Calculated properties

Task: estimate the ωB97M-V/SMD//B3LYP-D4 result for Si-O bond breaking by H3PO4 (aqueous, SiO_xN_y cluster model Si(NH2)2(OH)-OSiH3) (associative attack at 1 molar etchant, with 3 more water molecules included explicitly) (remark: this method missed its lab check; probably overstates the barrier, as another protonated group would leave first; a lower path may exist).
Answer: contribution of the gas-phase electronic energy to Δ‡G at T = 25 °C 78.1 kJ/mol, ΔΔG‡_solv (continuum model, 25 °C) -5.2 kJ/mol, zero-point energy contribution to the Gibbs free energy of activation at 25 °C -2.8 kJ/mol, thermal enthalpy term ΔH‡_therm of the Gibbs energy of activation at 25 °C -1.8 kJ/mol and −TΔ‡S (25 °C) 4.1 kJ/mol

Q: What does harmonic transition-state theory on rev-vdW-DF2 give for the reaction tmm* → CH2C(CH)CH2* + H* on Ru(10-11) (tmm: trimethylenemethane) (remark: this method missed its lab check on barriers)?
A: The lg(k_fwd/s⁻¹) at 200 °C is 9.1, the lg(k_fwd/s⁻¹) at 300 °C is 9.9, the lg(k_fwd/s⁻¹) at 400 °C is 10.4 and the lg(k_rev/s⁻¹) at 300 °C, site-normalised, unit coverages is 7.6.

Q: What does r²SCAN+SOC give for L12 Mg3In (at the r2SCAN equilibrium geometry)?
A: The ρλ at constant λ is 9.82 ×10⁻¹⁶ Ω m².

Q: What does PBEsol give for a freestanding 0.8-nm-thick (110)-oriented thin film of cobalt aluminide [Pm-3m] (4 atomic layers thick, top surface covered by an ordered oxygen overlayer at 8.9 atoms nm⁻²) (remark: this method missed its lab check on elements' work functions)?
A: The work function Φ averaged over both faces is 5.38 eV.

Task: estimate the ωB97M-V/SMD//B3LYP-D4 with no outer waters result for the aqueous conversion of [Co(C2H3N4)(H2O)5]⁺ (octahedral, quartet, ligand bound by 1 ring N) to [Co(C2H4N4)(OH)(H2O)3]⁺ (square pyramidal, quartet, ligand bound by 1 ring N, protonated at ring N) (balanced by liquid water; ligand, in any protonation state: 3-amino-1,2,4-triazole) (remark: not checked against measurements).
Answer: ΔG⦵ at 25 °C 10.4 kJ/mol

Q: What does rev-vdW-DF2 give for scission of surface-bound CCC into surface-bound C2 and a carbon adatom on the Si termination of TaSi2(10-12)?
A: The breaking C–C bond length in the transition state is 2.12 Å, the abs(ν_imag) at the TS, rigid slab is 255 cm⁻¹, the Q_ads^TS (Bader, net) is -3.64 e and the ΔZPE‡ (forward) is -0.05 eV.

Task: estimate the HSE06-D3(BJ)//r²SCAN+rVV10 result for the reaction GeH3CH3(g) → GeH2CH3* + H* (dissociative adsorption) at the two atoms of one dimer (bare Si and bare Si) on clean Si(001)-(2×1) (2.36 nm² surface cell) (remark: r2SCAN+rVV10 missed its lab check on barriers).
Answer: ΔE‡ (from the adsorbed state) 0.32 eV, transition state energy with respect to the isolated reactants -0.41 eV and barrier for the reverse reaction 2.15 eV

Q: What does r²SCAN-D4//PBE0-D3(BJ) give for the gas-phase reaction TiCp2Cl2 + H2O → TiCpCl2(OH) + CpH (remark: not checked against measurements)?
A: The heat of reaction at 298 K (ΔH, negative if exothermic) is -15.4 kJ/mol.

Q: What does rev-vdW-DF2//r²SCAN+rVV10 give for the removal of one surface atom as SiCl(g) on initially bare Si0.5Ge0.5(100), with buckled dimers (p(2×2)), after adsorbing 1.6 HCl per nm² (1.23 nm² surface cell) (remark: not checked against measurements; an upper bound; one random arrangement of the alloy)?
A: The lowest-energy removal cost among the sites examined, any ligands taken off the surface is 4.62 eV.

Task: estimate the LAK on r²SCAN geometries result for a Zn atom (bonded to 5 O; to 4 O without the defect; 1.85 Å from the defect) at an O vacancy (charge +2; the missing O was bonded to 3 In and 1 Zn; nearest metals Zn at 1.9 Å, In at 1.9 Å, In at 2.6 Å, In at 2.9 Å and In at 3.0 Å) in amorphous InGaZnO_x (In/Ga/Zn molar ratio 3/1/2) (remark: such values missed their lab check; a learned potential made the glass).
Answer: C_Q (e²qQ/h) of ⁶⁷Zn 25.7 MHz

Task: estimate the r²SCAN+rVV10 result for free-standing TiO2 in the rutile structure (P42/mnm, (100) slab, thickness = 3 cation layers) (unpassivated) (remark: not checked against measurements).
Answer: average bond length of 2-fold coordinated surface O 1.84 Å, average Bader charge on surface O atoms bonded to 2 cations -1.06 e, average bond length of 3-fold coordinated surface O 1.99 Å and average Bader charge on surface O atoms bonded to 3 cations -1.22 e

Task: estimate the rev-vdW-DF2 result for Pd2Al [Pnma] (remark: counts from a falsely ferromagnetic state of an element).
Answer: enthalpy of formation at 298 K (harmonic approximation) -0.825 eV per atom

Q: What does HSE06 give for an O vacancy near the interface of amorphous Al2O3 on bixbyite In2O3(001) (0.1 Å into the amorphous Al2O3 from interface 1) (remark: one site in one model; shallow levels aren't counted; a nearby site is lower; a lower state of another sort isn't counted; a lower structure may be missing)?
A: The thermodynamically stable charge state for all Fermi levels in the gap of bixbyite In2O3 is 2 e.

Task: estimate the r2SCAN result for W-for-Ru substitution in amorphous Ru70Ta30 (sample mean, one value per site) (remark: this method missed its lab check; a learned potential made the glass; some hops don't start from their lowest state; sites were chosen for an easy hop of the host's atom).
Answer: Ea(vacancy hop) − Ea(Ru self-hop), from barrier difference minus vacancy binding -0.27 eV

Q: What does ωB97X-D3(BJ) give for gaseous TiF(OH)⁺ (doublet, cation of: fluoro(hydroxo)titanium)?
A: The ZPVE is 0.414 eV.

Task: estimate the rev-vdW-DF2//r²SCAN+rVV10 result for the etch step (*N)2(*NH)SiBr + HF(g) + H2O(g) → (*N)2SiBrF···*NH2 + H2O(g) (HF adding across the Si-N back bond (to *NH), with H2O as the proton's relay) on β-Si3N4(0001) with 6.0 NH2 and 6.0 NH per nm² (1.50 nm² cell) (remark: not checked against measurements).
Answer: energy change on co-adsorbing the two unreacted molecules (negative means bound) -1.12 eV

Q: What does LAK on r²SCAN geometries give for a Ga atom (neighbours O at 1.82, 1.85 and 1.88 Å; H at 1.62 Å; nearest metal Zn at 2.96 Å; 1.62 Å from the defect) at an O vacancy holding two H (charge +2; as one H on metal and a hydroxyl; the missing O was bonded to 2 In, 1 Ga and 1 Zn; nearest metals Zn at 2.0 Å, Ga at 2.1 Å, In at 2.6 Å, In at 2.7 Å and Ga at 3.3 Å) in low-density a-InGaZnO4 (ρ = 4.75 g/cm³) (remark: such values missed their lab check; a learned potential made the glass)?
A: The ⁷¹Ga quadrupole coupling C_Q (eQV_zz/h) is 14.7 MHz and the ηQ is 0.60.

Task: estimate the DD-r²SCAN result for the H interstitial paired with the N interstitial in monoclinic hafnium oxide [P2_1/c] (M_tot = 0 μ_B at q = +2, M_tot = 1 μ_B at q = +1, metastable state at q = +2) (remark: one charge is never the lowest (negative U)).
Answer: trap level Et − Ev (2+/+) 2.19 eV and trap depth Ec − Et (2+/+) 4.39 eV

Task: estimate the RPBE on r²SCAN geometries result for the ISF lying in the (111) plane of aluminum [Fm-3m] (normal strain of +3% across the plane (positive = tensile), σ⊥ held at the resulting value and its work included) (remark: not checked against measurements).
Answer: planar fault energy 94.8 mJ/m²

Task: estimate the transition-state theory on optB88-vdW//r²SCAN+rVV10 result for dichlorobis(cyclopentadienyl)hafnium adsorbed on a full inhibitor layer of acetic acid (bound by AcOH → C2H3O2* + ½ H2; 6.7 per nm²), less one molecule per cell, on bare Cu(111) slab (1.48 nm² supercell) (remark: not checked against measurements; the inhibitors move aside, over an unknown barrier; with estimated vibrations).
Answer: Arrhenius activation energy of molecular desorption at 250 °C 0.66 eV, base-10 logarithm of the rate constant for desorption of the intact molecule in s⁻¹ at 150 °C 9.7, base-10 logarithm of the rate constant for desorption of the intact molecule in s⁻¹ at 250 °C 11.2 and base-10 logarithm of the rate constant for desorption of the intact molecule in s⁻¹ at 350 °C 12.3

Task: estimate the r2SCAN result for an O atom (bonded to 2 In and 2 Zn at 1.99 to 2.19 Å) in amorphous InGaZnO_x (In/Ga/Zn molar ratio 5/1/6) (pristine, quenched model 3) (remark: such values missed their lab check; a learned potential made the glass; the sign means little, as η is near 1).
Answer: ¹⁷O C_Q 3.27 MHz and ηQ 0.94

Task: estimate the a collision-limit estimate on ωB97M-V//PBE0-D3(BJ) result for the gas-phase reaction CrBr4 → CrBr3 + Br (remark: not checked against measurements; unsure, as CCSD(T) disagrees).
Answer: upper-limit estimate of log10(k∞ / s⁻¹) at T = 200 °C 0.6, upper-limit estimate of log10(k∞ / s⁻¹) at T = 300 °C 3.5 and upper-limit estimate of log10(k∞ / s⁻¹) at T = 400 °C 5.6

Q: What does r²SCAN-D4//ωB97X-D3(BJ) give for the gas-phase dissociative electron attachment e⁻ + WS3 → WS2⁻ + S (remark: not checked against measurements)?
A: The thermochemical threshold at 0 K is 2.44 eV.

Task: estimate the PBE0-D3(BJ)//ωB97X-D3(BJ) result for the gas-phase dissociative electron attachment e⁻ + iPr-amd → (CH3)2CHNCNCH(CH3)2⁻ + CH3 (parent molecule: the neutral radical of the N,N'-diisopropylacetamidinato ligand) (remark: not checked against measurements).
Answer: thermochemical threshold at 0 K 1.50 eV